Computed values

## CoIn2IO8 (Cmmm)
r2SCAN results
electron effective mass along a: 29 m0
m_e* along b: 31 m0